Q: What does rev-vdW-DF2 give for the point defect V(Pd) (q = 0) in Ca2Pd2Cu4P5 (I4/mmm) (26 atoms per supercell)?
A: The average DOS within approximately ±0.4 eV of the Fermi level is 0.294 states/eV per atom.

Q: What does r2SCAN give for a RuIr5(100) slab (Cmmm) (film thickness 3.8 Å)?
A: The specific surface energy is 3.2 J m-2.

Task: estimate the rev-vdW-DF2 result for Fe3Pt6MnNi2 (C2/m) (remark: not the ground state; doubtful: it includes the strain energy of another functional's geometry).
Answer: formation energy from the elements -0.2 eV per atom

Q: What does PBEsol give for CdSr2Ca2O5 (Cm)?
A: The formation energy from the elements is -2.6 eV per atom.

Q: What does HSE06 give for a Ni2ZrGe2(100) slab (I4/mmm) (film thickness 7.6 Å)?
A: The theoretical electronic band gap is 0.0 eV.

Task: estimate the optB88-vdW result for the point defect V(Cd) (q = 0) (site 2 of 3) in Cd2HgTe3 (P-4m2) (24-atom supercell, referenced to the pure elements) (remark: doubtful: it includes the strain energy of another functional's geometry).
Answer: defect formation enthalpy ΔHf 1.9 eV

Task: estimate the PBEsol result for Ga3Al2AsP3Sb (C2).
Answer: formation energy from the elements -0.3 eV per atom

Task: estimate the r2SCAN result for Ba4Hf3S10 (I4/mmm).
Answer: cell length a 4.975 Å and lattice parameter c 35.56 Å

Task: estimate the LDA result for the (110) surface of IrAl3 (Pnma) (7.8 Å film).
Answer: average DOS within approximately ±0.2 eV of the Fermi level 0.358 states/eV per atom

Q: What does r2SCAN give for the (110) surface of Mg2AuSn (P4/mmm) (9.2 Å film)?
A: The average nearest-neighbor distance ⟨dNN⟩ is 2.845 Å, the film thickness (nucleus to nucleus) is 6.816 Å and the smallest interatomic separation is 2.726 Å.

Task: estimate the r2SCAN result for a Ba2HgSbBi(100) slab (Cmc2_1) (film thickness 4.9 Å).
Answer: specific surface energy 0.5 J m-2

Q: What does MACE-MPA-0 (machine-learned potential) give for Y3Sc2SiTe5 (C2/m)?
A: The isotropic aggregate VS is 2.476 km s⁻¹ and the elastic Debye temperature θD is 262.9 K.

Q: What does HSE06 give for As substituting for Sn (site 2 of 8) in Sn8Ge3Si5 (Pm) (1 in 16)?
A: The substitution energy is 0.2 eV.

Task: estimate the r2SCAN result for the point defect Mg(Ir) (q = 0) in MgTaIr2 (P4/mmm) (32-atom supercell, referenced to the pure elements).
Answer: defect formation enthalpy ΔHf 1.5 eV

Task: estimate the r2SCAN+D3(BJ)-ATM+SOC result for the point defect I(Te) in Cd2Zn2S3Te (R3m) (substitution level 1/4).
Answer: substitution energy 0.5 eV

Task: estimate the r2SCAN result for the point defect Sn(Se) (q = 0) (next to 1 Ca and 5 Sn) in CaSn3Se4 (Cmmm) (32 atoms per supercell).
Answer: mean radial displacement of the defect's first coordination shell (positive outward) -0.020 Å and maximum displacement of a host atom from its unrelaxed position 0.107 Å

Q: What does PET-OMAD-S (machine-learned potential) give for an In4SnTe5(100) slab (I4/mmm) (film thickness 8.8 Å)?
A: The specific surface energy is 0.3 J m-2.

Task: estimate the HSE06 result for a WSi2C3(100) slab (Imm2) (film thickness 7.6 Å).
Answer: average DOS within approximately ±0.2 eV of the Fermi level 0.198 states/eV per atom

Q: What does HSE06 give for Mg substituting for Al in Nb2AlC MAX phase (P63/mmc) (1 in 8)?
A: The average DOS within approximately ±0.4 eV of the Fermi level is 0.303 states/eV per atom.

Task: estimate the PBEsol result for Nb substituting for Mo (8-fold site) in V4Mo3Co (P4/mmm) (1 in 12).
Answer: substitution energy 0.3 eV

Q: What does rVV10 give for the point defect V(O) (q = 0) (3-fold site) in NaH3O2 (Pbca) (48-atom supercell, referenced to the pure elements)?
A: The defect formation enthalpy ΔHf is 3.7 eV.

Q: What does r2SCAN+SOC give for the (0001) surface of Ca3InN3 (P63/m) (10.0 Å film)?
A: The electron affinity χ is 2.9 eV.

Task: estimate the r2SCAN+SOC result for the point defect Ir(Pt) (next to 6 Pt and 6 Rh) in Rh5Pt7 (C2/m) (substitution level 1/21) (remark: doubtful: it includes the strain energy of another functional's geometry).
Answer: substitution energy 0.1 eV

Q: What does PET-OMAD-S (machine-learned potential) give for LiLuTe2 (R-3m)?
A: The bulk modulus B is 34 GPa.